DFT results

Within r²SCAN+rVV10, initially bare 4H-SiC(11-20) after adsorption of 3.7 H per nm² (cell area 1.07 nm²) is found to have a mean Bader charge before the modification (surface C bonded to 1 H of the added atoms) of -2.78 e, a mean Bader charge after the modification (surface C bonded to 1 H of the added atoms) of -2.19 e, a mean length of the intact back bonds to Si before the modification (surface C bonded to 1 H of the added atoms) of 1.799 Å and a mean length of the intact back bonds to Si after the modification (surface C bonded to 1 H of the added atoms) of 1.876 Å. Within r²SCAN+rVV10, the originally adsorbate-free (111) facet of bixbyite Y2O3 after an uptake of 1.5 HBr per nm² (cell area 1.94 nm²) is found to have a mean Bader charge before the modification (surface Y bonded to 1 Br of the added atoms) of 2.18 e, a mean Bader charge after the modification (surface Y bonded to 1 Br of the added atoms) of 2.21 e, a mean length of the intact back bonds to O before the modification (surface Y bonded to 1 Br of the added atoms) of 2.231 Å and a mean length of the intact back bonds to O after the modification (surface Y bonded to 1 Br of the added atoms) of 2.264 Å. initially pristine α-Al2O3(1-102) with HF adsorbed at 0.8 nm⁻² (cell area 1.22 nm²) was studied in r²SCAN+rVV10, where its mean Bader charge before the modification (surface Al bonded to 1 F of the added atoms) equals 2.58 e, its mean Bader charge after the modification (surface Al bonded to 1 F of the added atoms) equals 2.61 e, its mean length of the intact back bonds to O before the modification (surface Al bonded to 1 F of the added atoms) equals 1.870 Å and its mean length of the intact back bonds to O after the modification (surface Al bonded to 1 F of the added atoms) equals 1.999 Å. Within r²SCAN+rVV10, Ge(110) terminated with 1 ML H (one per top Ge atom) and loaded with 2.9 HCl/nm² (cell area 1.36 nm²) (remark: a rebuilt layer, which a real surface needn't reach) is found to have a mean Bader charge before the modification (lifted surface Ge bonded to 2 Cl of the added atoms) of 0.31 e, a mean Bader charge after the modification (lifted surface Ge bonded to 2 Cl of the added atoms) of 1.25 e, a mean length of the intact back bonds to Ge before the modification (lifted surface Ge bonded to 2 Cl of the added atoms) of 2.432 Å and a mean length of the intact back bonds to Ge after the modification (lifted surface Ge bonded to 2 Cl of the added atoms) of 2.425 Å. (0001)-oriented β-phase Si3N4 with surface densities of 6.0 F/nm² and 6.0 NH/nm², onto which 5.3 HF/nm² have then adsorbed (cell area 1.50 nm²) was studied in r²SCAN+rVV10 (remark: a rebuilt layer, which a real surface needn't reach), where its mean Bader charge before the modification (lifted surface N bonded to 2 H of the added atoms) equals -2.01 e and its mean Bader charge after the modification (lifted surface N bonded to 2 H of the added atoms) equals -1.10 e. Within r²SCAN+rVV10, Si0.5Ge0.5(100)-(2×1), with one H on each dimer atom, after adsorbing 13.1 O per nm² (1.23 nm² cell) (remark: a rebuilt layer, which a real surface needn't reach; one random arrangement of the alloy) is found to have a mean Bader charge before the modification (surface Si bonded to 2 O of the added atoms) of 0.34 e, a mean Bader charge after the modification (surface Si bonded to 2 O of the added atoms) of 2.03 e, a mean length of the intact back bonds to Ge, Si before the modification (surface Si bonded to 2 O of the added atoms) of 2.388 Å and a mean length of the intact back bonds to Ge, Si after the modification (surface Si bonded to 2 O of the added atoms) of 2.392 Å. initially bare tetragonal SrTiO3(001), SrO-ended, after adsorbing 14.9 HCl per nm² (1.21 nm² cell) was studied in r²SCAN+rVV10 (remark: a lower structure may exist; a rebuilt layer, which a real surface needn't reach), where its mean Bader charge before the modification (surface Ti bonded to 1 Cl of the added atoms) equals 2.32 e, its mean Bader charge after the modification (surface Ti bonded to 1 Cl of the added atoms) equals 2.29 e, its mean length of the intact back bonds to O before the modification (surface Ti bonded to 1 Cl of the added atoms) equals 1.957 Å and its mean length of the intact back bonds to O after the modification (surface Ti bonded to 1 Cl of the added atoms) equals 1.964 Å. initially adsorbate-free monoclinic ZrO2(001) (restructured, HBr uptake of 5.6 molecules nm⁻²) (cell area 1.07 nm²) was studied in r²SCAN+rVV10 (remark: a rebuilt layer, which a real surface needn't reach), where its mean Bader charge before the modification (surface Zr bonded to 1 Br of the added atoms) equals 2.61 e, its mean Bader charge after the modification (surface Zr bonded to 1 Br of the added atoms) equals 2.63 e, its mean length of the intact back bonds to O before the modification (surface Zr bonded to 1 Br of the added atoms) equals 2.115 Å and its mean length of the intact back bonds to O after the modification (surface Zr bonded to 1 Br of the added atoms) equals 2.126 Å.